Calculated properties

Q: What does r²SCAN+U shifted to the HSE06 gap give for NaSrCrO$_{4}$ (space group P2$_{1}$/m)?
A: The refractive index at 589 nm for light polarized along b is 1.81, the index of refraction at 16° to the a-axis for a wavelength of 589 nm is 1.89 and the n (λ = 589 nm, E at 36° to c) is 1.97.

Task: estimate the r²SCAN+rVV10 shifted to the HSE06 gap result for Rb$_{2}$AcUS$_{4}$ (space group P2/m).
Answer: RI (long-wavelength limit) 2.37, high-frequency dielectric constant 5.63, index of refraction at 589 nm 1.97, long-wavelength birefringence 0.469, birefringence at 589 nm 0.208 and direct-transition absorption onset at α = 1 × 10⁴ cm⁻¹ 1.00 eV

Q: What does DFT-r2SCAN give for ScAuIn (space group P$\bar{6}$2c)?
A: The Im ε$_{inter}$ at ħω = 0.5 eV is 25, the Im ε$_{inter}$ at ħω = 0.75 eV is 21, the Im ε$_{inter}$ at ħω = 1 eV is 34, the Im ε$_{inter}$ at ħω = 1.25 eV is 44, the Im ε$_{inter}$ at ħω = 1.5 eV is 37 and the Im ε$_{inter}$ at ħω = 2 eV is 25.

Q: What does r²SCAN+U+rVV10 give for KAgCoCl$_{5}$ (space group C2/c)?
A: The Cl 3p orbital occupancy per atom is 5.6 and the normalized first moment of the occupied Cl 3p projected density of states about the VBM is -2.19 eV.

Task: estimate the r²SCAN+rVV10 result for Fr2YInBr6 (space group Fm-3m).
Answer: first-neighbor distance r(Y–Br) 2.77 angstrom, first-neighbor distance r(In–Br) 3.09 angstrom and first-neighbor distance r(Fr–Br) 4.15 angstrom

Q: What does r²SCAN+rVV10 give for C$_{2}$H$_{10}$AlB$_{5}$N$_{2}$O$_{10}$ (space group Pc)?
A: The m$_{e}$* (17° from [100]) is 2.0 m0 and the electron effective mass perpendicular to that direction is 0.98 m0.

Q: What does DFT-r2SCAN give for YbCo$_{2}$Ge$_{2}$ (space group I4/mmm)?
A: The Im ε$_{inter}$ at ħω = 3 eV is 12 and the Im ε$_{inter}$ at ħω = 5 eV is 6.7.

Q: What does DFT-r2SCAN give for Cr$_{2}$SeS$_{2}$ (space group Immm)?
A: The band-gap shift per unit pressure is 9.9 meV/GPa, the calculated ∂E$_{g}$/∂(ln V) is -0.79 eV, the calculated logarithmic volume derivative of the minimum direct bandgap is -1.24 eV, the logarithmic derivative of the magnetic moment with respect to volume is 0.43 and the bulk modulus is 79.5 GPa.